DFT results

compound & space group & case & theory & DOS near E$_{F}$ (about ±0.4 eV) [states/eV per atom] \\
\hline
cubic tantalum carbide & - & vanadium dopant on a Ta site, substitution level 1/16 & LAK & 0.312 \\
TiZrCN & P4/mmm & neutral N vacancy, 32-atom cell & LDA & 0.298 \\
Si$_{4}$C$_{3}$Ge & Pmm2 & Ga$_{\mathrm{Si}}$ center (next to 2 C), substitution level 1/16 & r²SCAN & 0.070 \\
GaAl$_{3}$N$_{3}$P & P3m1 & neutral P$_{\mathrm{Al}}$ center (next to 1 N), calculated in a cell of 32 atoms & GGA-PBE & 0.035 \\